compound & symmetry & method & result \\
\hline
NpRb$_3$F$_6$ & P2$_1$/c, no. 14 & r2SCAN+U & calculated VBM–CBM gap 1.66 eV \\
C$_{16}$H$_{30}$CrO$_4$P$_2$ & P$\bar{1}$, no. 2 & r2SCAN+rVV10 shifted to the HSE06 gap & optical absorption edge at 1 μm⁻¹ (direct transitions only) 4.37 eV; calculated offset of the absorption onset above the band gap 0.00 eV; optical absorption edge at 10 μm⁻¹ (direct transitions only) 4.41 eV; linear absorption coefficient (direct transitions, 589 nm) 0.00 per μm; theoretical maximum power conversion efficiency of a 0.5 μm thick solar cell from direct absorption 0.0 % \\
CaNaK$_2$Br$_5$ & Cmc2$_1$, no. 36 & HSE06 & calculated VBM–CBM gap 5.44 eV \\
La2PaN4 & Pbam & HSE06 & calculated smallest valence-to-conduction band separation at the same k-point 0.69 eV \\
C$_{12}$H$_{11}$NO$_3$S$_2$ & P$\bar{1}$, no. 2 & HSE06 & calculated smallest valence-to-conduction band separation at the same k-point 1.82 eV; calculated band gap in the presence of spin-orbit coupling 1.78 eV \\
Rb$_2$P$_3$ & Fmmm, no. 69 & HSE06 & calculated smallest valence-to-conduction band separation at the same k-point 1.35 eV; calculated band gap in the presence of spin-orbit coupling 1.35 eV \\
Pt$_2$La$_3$Ca$_2$ & C2/m, no. 12 & r2SCAN & electric field gradient (EFG) V$_{zz}$ at calcium nuclei 2.78 ×10²¹ V/m²; Ca quadrupolar asymmetry parameter η$_Q$ 0.07; Ca quadrupolar coupling constant C$_Q$ (absolute value) 2.74 MHz; highest Ca NQR frequency 0.587 MHz \\
CrMnGeF$_6$ & Cc, no. 9 & r2SCAN+U & enthalpy of formation -2.56 eV per atom \\